DFT results

crystal & space group & functional & result \\
\hline
C$_{18}$H$_{24}$N$_{6}$O$_{6}$S$_{2}$ & P$\bar{1}$ & r2SCAN+rVV10 & electron effective mass 12.00 electron masses \\
Sn2Se2S & Immm & r2SCAN+rVV10 & states at the Fermi level per eV per atom of its element (Sn 5s) 0.25; states at the Fermi level per eV per atom of its element (Sn 5p) 0.094; states at the Fermi level per eV per atom of its element (Se 4p) 0.33; states at the Fermi level per eV per atom of its element (S 3p) 0.26 \\